EuPb2AtF5 (space group P4/nmm) by r2SCAN → spin polarisation at Fermi level 99 %
SrLa2Ni (space group R3m) by r2SCAN → spin polarisation at Fermi level 3 %
Pt2CoMg (space group P4/mmm) by r2SCAN → spin polarisation at Fermi level -30 %